Calculated properties

At the r2SCAN level, MgIr3(SO4)6 (R3) shows a ρλ along the worst axis of 221 ×10⁻¹⁶ Ω m² and a degree of spin polarization of the current of -100 %.

At the r2SCAN level, Fe3Ni2Ir (Cmmm) shows a ρλ along the worst axis of 52.5 ×10⁻¹⁶ Ω m².

At the r2SCAN level, Mn3Rh4Si (I4/mmm) shows a ρλ along the worst axis of 17.3 ×10⁻¹⁶ Ω m² and a degree of spin polarization of the current of 40 %.

At the r2SCAN level, Ba3Zn3Bi (P63/m) shows a ρλ along the worst axis of 423 ×10⁻¹⁶ Ω m².

At the r2SCAN level, CeEuAgSi3 (Fmmm) shows a ρλ along the worst axis of 52.1 ×10⁻¹⁶ Ω m² and a degree of spin polarization of the current of -26 %.

According to r2SCAN, Er2FeGa8 (P4/mmm) has a ρλ along the worst axis of 22.6 ×10⁻¹⁶ Ω m².

According to r2SCAN, Ca2Cu4InSn3 (P-4m2) has a ρλ along the worst axis of 15.8 ×10⁻¹⁶ Ω m².

At the r2SCAN level, SrRhIr (Imma) shows a ρλ along the worst axis of 16.6 ×10⁻¹⁶ Ω m².